Calculated properties

formula & system & functional & remark & result \\
\hline
the aqueous cleavage of the In-O bond of In(OH)2(H2O)-OIn(OH)2(H2O) (a cluster model of In2O3) by HF with H3O⁺ & 3 further explicit waters, etchant at 1 mol/L, its parts already together, a path on which the metal first binds the new group & ωB97M-V/C-PCM//B3LYP-D4 & this method missed its lab check; a structure keeps a stray imaginary mode; includes the metal's uptake of water; the metal may hold too few waters; forms with a further bridge, which can be much lower, were left out & Gibbs energy of the first intermediate relative to the separated reactants (with the bond whole and a new group other than water on the metal, 25 °C) -188.3 kJ/mol \\
the aqueous cleavage of the Si-H bond of SiF3-H by OH⁻ with N(CH3)4⁺ & 3 further explicit waters, etchant at 1 mol/L, its parts already together, associative path & PBE0-D3(BJ)/SMD//B3LYP-D4 & this method missed its lab check & Gibbs energy of the first intermediate relative to the separated reactants (adduct, 25 °C) -76.2 kJ/mol; Gibbs energy of the second intermediate relative to the separated reactants (adduct, 25 °C) -40.5 kJ/mol; Gibbs energy of the third transition state relative to the separated reactants (Si-H breaks and 3 H transfers, 25 °C) 17.7 kJ/mol; Gibbs energy of the product complex relative to the separated reactants (25 °C) -149.6 kJ/mol \\
oxidative attack of H2O2 on the Si–Sn bond of the SiF3–SnH3 cluster model of SiGeSn in water & stepwise oxidation mechanism, 3 additional explicit waters, etchant concentration 1 mol/L & PBE0-D3(BJ)/SMD//B3LYP-D4 & this method missed its lab check & Gibbs energy of the first intermediate relative to the separated reactants (adduct, 25 °C) 24.6 kJ/mol; Gibbs energy of the second transition state relative to the separated reactants (Si-O forms, 25 °C) 60.3 kJ/mol; Gibbs energy of the second intermediate relative to the separated reactants (adduct, 25 °C) 54.7 kJ/mol; Gibbs energy of the third transition state relative to the separated reactants (Sn-O forms, Si-Sn breaks, O-O breaks and H transfer, 25 °C) 59.5 kJ/mol \\
reaction of the F⁻ anion with SiF3–Ge(GeH3)3 (model compound for SiGe) that cleaves the Si–Ge linkage in water & 3 additional explicit H₂O, etchant at 1 mol L⁻¹, associative reaction path & ωB97M-V/C-PCM//B3LYP-D4 & this method missed its lab check & Gibbs energy of the first intermediate relative to the separated reactants (adduct, 25 °C) -26.1 kJ/mol; Gibbs energy of the second transition state relative to the separated reactants (Si-O forms, 25 °C) -13.2 kJ/mol; Gibbs energy of the second intermediate relative to the separated reactants (adduct, 25 °C) -24.3 kJ/mol; Gibbs energy of the third transition state relative to the separated reactants (Si-Ge breaks, 25 °C) -4.5 kJ/mol; Gibbs energy of the third intermediate relative to the separated reactants (with the bond broken and a new group on the center, 25 °C) -20.1 kJ/mol; Gibbs energy of the fourth transition state relative to the separated reactants (H transfer, 25 °C) -15.9 kJ/mol \\
the aqueous cleavage of the Si-O bond of Si(OSiH3)F2-OSiH3 (a cluster model of SiO2) by H3PO4 & 3 further explicit waters, etchant at 1 mol/L, associative path & DLPNO-CCSD(T)/CBS//B3LYP-D4 plus ωB97M-V/SMD solvation & this method missed its lab check & Gibbs energy of the first intermediate relative to the separated reactants (adduct, 25 °C) 44.9 kJ/mol; Gibbs energy of the second transition state relative to the separated reactants (H transfer, 25 °C) 66.9 kJ/mol; Gibbs energy of the third intermediate relative to the separated reactants (adduct, 25 °C) 67.6 kJ/mol \\
the aqueous cleavage of the Si-P bond of SiF3-PH2 (a cluster model of phosphorus-doped silicon) by water & 3 further explicit waters, in pure water, associative path & DLPNO-CCSD(T)/CBS//B3LYP-D4 plus ωB97M-V/SMD solvation & this method missed its lab check & Gibbs energy of the first intermediate relative to the separated reactants (adduct, 25 °C) 20.8 kJ/mol; Gibbs energy of the second intermediate relative to the separated reactants (adduct, 25 °C) 24.9 kJ/mol; Gibbs energy of the third transition state relative to the separated reactants (2 H transfers, 25 °C) 57.4 kJ/mol; Gibbs energy of the third intermediate relative to the separated reactants (adduct, 25 °C) 10.3 kJ/mol; Gibbs energy of the fourth intermediate relative to the separated reactants (adduct, 25 °C) -18.8 kJ/mol; Gibbs energy of the fifth transition state relative to the separated reactants (Si-P breaks and H transfer, 25 °C) -10.3 kJ/mol \\
HF2⁻-mediated Si–O bond scission in the SiO2 model cluster SiF3-OSiF3 in water & 3 additional explicit H₂O, etchant at 1 mol L⁻¹, associative reaction path & r2SCAN-D4/SMD//B3LYP-D4 & this method missed its lab check & Gibbs energy of the first intermediate relative to the separated reactants (adduct, 25 °C) -41.1 kJ/mol; Gibbs energy of the second transition state relative to the separated reactants (Si-F forms and H transfer, 25 °C) -36.7 kJ/mol; Gibbs energy of the second intermediate relative to the separated reactants (adduct, 25 °C) -65.3 kJ/mol; Gibbs energy of the third transition state relative to the separated reactants (Si-O breaks and H transfer, 25 °C) -50.0 kJ/mol; Gibbs energy of the product complex relative to the separated reactants (25 °C) -73.7 kJ/mol \\
aqueous cleavage of the Ga-O bond of Ga(OH)2(H2O)-OSn(OH)3 (a cluster model of an oxide of In, Ga, Zn or Sn, such as IGZO or ITO) by HF2⁻ & pathway with the entering group first bound to the metal, at 1 M etchant with 3 more explicit waters & PBE0-D3(BJ)/SMD//B3LYP-D4 & this method missed its lab check; includes the metal's uptake of water; the metal may hold too few waters; forms with a further bridge, which can be much lower, were left out & Gibbs energy of the first intermediate relative to the separated reactants (with the bond whole and a new group other than water on the metal, 25 °C) -63.2 kJ/mol; Gibbs energy of the second transition state relative to the separated reactants (Ga-F forms and H transfer, 25 °C) -67.8 kJ/mol; Gibbs energy of the second intermediate relative to the separated reactants (with the bond whole and a new group other than water on the metal, 25 °C) -86.7 kJ/mol; Gibbs energy of the third transition state relative to the separated reactants (Ga-O breaks, 25 °C) -59.2 kJ/mol \\
HF2⁻-mediated Sn–O bond scission in the SnO2 model cluster Sn(OH)3-OSn(OH)3 in water & no added explicit waters, c(etchant) = 1 mol dm⁻³, path starting with coordination of the new group to the metal & ωB97M-V/C-PCM//B3LYP-D4 & this method missed its lab check; includes the metal's uptake of water; the metal may hold too few waters; with so few waters the separated reactants lie too high, so the etchant seems too reactive; forms with a further bridge, which can be much lower, were left out & Gibbs energy of the first intermediate relative to the separated reactants (with the bond whole and a new group other than water on the metal, 25 °C) -69.3 kJ/mol; Gibbs energy of the second transition state relative to the separated reactants (Sn-F forms, 25 °C) -35.9 kJ/mol; Gibbs energy of the second intermediate relative to the separated reactants (with the bond whole and a new group other than water on the metal, 25 °C) -107.3 kJ/mol; Gibbs energy of the third transition state relative to the separated reactants (H transfer, 25 °C) -57.4 kJ/mol \\
the aqueous cleavage of the Si-C bond of SiF3-CH2Cl (a cluster model of a low-k film, as made or after a plasma) by F⁻ & 3 further explicit waters, etchant at 1 mol/L, associative path & ωB97M-V/C-PCM//B3LYP-D4 & this method missed its lab check & Gibbs energy of the first intermediate relative to the separated reactants (adduct, 25 °C) -32.0 kJ/mol; Gibbs energy of the second transition state relative to the separated reactants (Si-O forms, 25 °C) -17.5 kJ/mol; Gibbs energy of the second intermediate relative to the separated reactants (adduct, 25 °C) -22.5 kJ/mol; Gibbs energy of the third transition state relative to the separated reactants (Si-C breaks and H transfer, 25 °C) 78.2 kJ/mol; Gibbs energy of the product complex relative to the separated reactants (25 °C) -139.4 kJ/mol \\